DFT results

r2SCAN+U predicts that the chromium titanium oxide Cr7TiO12 [P1] has a n(Cr 3d) per atom summed over filled states of 4.1, a band center ε_3d − E_VBM of occupied Cr states of -3.92 eV, a n(Ti 3d) per atom summed over filled states of 2.1, a band center ε_3d − E_VBM of occupied Ti states of -3.59 eV, a n(O 2p) per atom summed over filled states of 5.0 and a band center ε_2p − E_VBM of occupied O states of -5.38 eV.
r2SCAN+rVV10 gives the indium aluminum telluride In3AlTe4 [Pmn2_1] a n(Te 5p) per atom summed over filled states of 4.3 and an occupied Te 5p band centre relative to EF of -3.11 eV.
DFT-r2SCAN gives the Mg-Cu-Zn compound Mg5CuZn [P4/mmm] a n(Cu 3d) per atom summed over filled states of 9.9, an occupied Cu 3d band centre relative to EF of -3.30 eV, a n(Zn 3d) per atom summed over filled states of 10 and an occupied Zn 3d band centre relative to EF of -7.33 eV.
DFT-r2SCAN predicts that the Zr-Fe-Co compound Zr2FeCo [Fm-3m] has a n(Zr 4d) per atom summed over filled states of 3.2, an occupied Zr 4d band centre relative to EF of -2.23 eV, a n(Fe 3d) per atom summed over filled states of 6.9, an occupied Fe 3d band centre relative to EF of -1.56 eV, a n(Co 3d) per atom summed over filled states of 7.8 and an occupied Co 3d band centre relative to EF of -2.24 eV.